Computed values

CuAu-type In0.5Ga0.5As, Cd(Ga) defect, ordered alloy, ground-state structure in each charge state
functional: DFT (r2SCAN)
remark: not checked against measurements
lowest principal value of the elastic dipole tensor for q = -1, EF = E_VBM (positive = expansive): 3.4 eV
middle eigenvalue of the elastic dipole tensor, charge state -1, EF at the valence band maximum (positive for lattice expansion): 3.4 eV
largest principal value of the elastic dipole tensor in charge state -1 with the Fermi level at the VBM (positive for lattice expansion): 5.0 eV

the gas-phase protolysis Pt(CH3)3Cp + CH3C(O)OH → Pt(CH3C(O)O)(CH3)2Cp + CH4
functional: transition-state theory with Eckart tunneling on ωB97M-V//ωB97X-D3(BJ)
remark: this method missed its lab check on rates
log10 per-collision reaction probability (HPL, 100 °C): -23.4
log10 per-collision reaction probability (HPL, 200 °C): -19.9
log10 per-collision reaction probability (HPL, 300 °C): -17.6
log10 per-collision reaction probability (HPL, 400 °C): -15.9

one F atom on free-standing graphene with a Stone-Wales defect, at the transition state for passing through
functional: HSE06-D3(BJ) on r2SCAN+rVV10 geometries
remark: bonds of the sheet break open
M_tot (spin): 1 μB

gaseous ScCl2(OEt), name: dichloro(ethoxo)scandium
functional: binary-encounter-Bethe (BEB) theory on G0W0 levels//ωB97X-D3(BJ)
remark: not checked against measurements
total electron-impact ionization cross section at the peak: 17.9 Å²
electron energy at which the ionization cross section peaks: 74 eV

O vacancy near the interface of monoclinic-phase ZrO2(001) on an amorphous SiO2 layer, 0.5 Å deep, m-ZrO2 side of interface 2, 1×Si + 2×Zr coordinated site
functional: HISS
remark: one site in one model; shallow levels aren't counted; a nearby site is lower; a lower state of another sort isn't counted
thermodynamically stable charge state at EF = E_VBM of monoclinic ZrO2: 2 e
stable charge with the Fermi level at the CBM of monoclinic ZrO2: 0.00 e

the reaction H2O* + I* → HI* + OH* on Al-terminated D023-ZrAl3(110)
functional: RPBE//rev-vdW-DF2
Ea relative to separately adsorbed reactants: 0.90 eV

gaseous Pd(OH)(dmap), name: (1-dimethylamino-2-propoxo)(hydroxo)palladium
functional: binary-encounter-Bethe (BEB) theory on G0W0 levels//ωB97X-D3(BJ)
remark: not checked against measurements
σ_ion (total, electron impact, 10 eV): 0.529 Å²
σ_ion (total, electron impact, 12 eV): 1.75 Å²
σ_ion (total, electron impact, 15 eV): 4.45 Å²
σ_ion (total, electron impact, 20 eV): 10.1 Å²
σ_ion (total, electron impact, 30 eV): 18.5 Å²
σ_ion (total, electron impact, 50 eV): 25.7 Å²

polar Pca2₁ HfO2 with cation-site fractions of 6.25% Y and 3.12% Mo, zero pressure, one Hf29Y2MoO64 SQS
functional: r2SCAN+rVV10
crystal density: 10.062 g/cm3
effective polar optical phonon frequency: 301 cm^-1

the reaction AlH(CH3)2Cl* + NiCl* → Al(CH3)2Cl* + NiHCl* on Al-terminated NiAl(100)
functional: r2SCAN+rVV10//rev-vdW-DF2
remark: the same calculation in rev-vdW-DF2 missed its lab check; a bond is so stretched that an adsorbate may be little more than its pieces; further bonds break past the saddle
Ea relative to separately adsorbed reactants: 0.81 eV

cubic yttrium oxide, Cu(Y) defect, charge -1, spin 1/2, on the Y site with 6 O at a mean 2.28 Å, about C1 symmetry, nucleus: Y with 6 O at 2.24 to 2.37 Å, 4.06 Å from the atom with the most spin
functional: DD-PBE0 on HSE06 geometries
atomic spin population (Voronoi partitioning): 0.002 electrons

otherwise H-passivated C(110) diamond surface, reaction Cl* → Cl(g) (desorption of a radical) at a surface C atom, next to an H-covered C atom, in-plane cell area 1.07 nm²
functional: HSE06-D3(BJ)//r2SCAN+rVV10
remark: not checked against measurements
energy cost of desorption: 3.20 eV

amorphous oxide of In and Ga in the atomic ratio 3:1, In atom (neighbours O at 2.05, 2.13, 2.21 and 2.33 Å; H at 1.79 Å; nearest metal In at 3.14 Å; 1.79 Å from the defect) at interstitial H (charge -1; as H on metal; nearest metals In at 1.8 Å, Ga at 2.1 Å, In at 2.7 Å, In at 2.9 Å and In at 3.3 Å)
functional: LAK on r2SCAN geometries
remark: such values missed their lab check, which had only other elements; a learned potential made the glass; usually not the lowest form at this charge; the sign means little, as η is near 1
¹¹⁵In NQCC (C_Q): 371 MHz
quadrupolar asymmetry: 0.96

protonolysis reaction Si(CH3)(OH)3(g) + H2O(g) → Si(OH)4(g) + CH4(g)
functional: r2SCAN-D4//ωB97X-D3(BJ)
heat of reaction ΔH at 298 K: -116.6 kJ/mol

2H-molybdenum ditelluride, Cd(Mo) defect
functional: r2SCAN+rVV10 with HSE06 band edges
remark: a charge may not be stable
ε(+1/0) − Ev: 0.33 eV
Ec − ε(+1/0): 0.86 eV
ε(−1/−2) − Ev: 0.96 eV
Ec − ε(−1/−2): 0.23 eV

single Ir adatom on Ir(211) with O preadsorbed at 3.7 × 10¹⁴ atoms/cm², periodic surface cell of 1.09 square nanometres
functional: rev-vdW-DF2
q_Bader(ads): 0.27 e
ΔWF on adsorption: -0.22 eV
highest adsorbate normal-mode frequency (harmonic approximation): 172 cm^-1

cubic tungsten [Pm-3n, no. 223], A15 crystal, stretched in the [111] direction, cell otherwise free to relax
functional: RPBE
true stress at 1% elongation: 2.58 GPa
true stress at 2.5% elongation: 6.29 GPa
true stress at 5% elongation: 12.0 GPa
true stress at 7.5% elongation: 17.0 GPa
true stress at 10% elongation: 21.2 GPa
true stress at 12.5% elongation: 24.8 GPa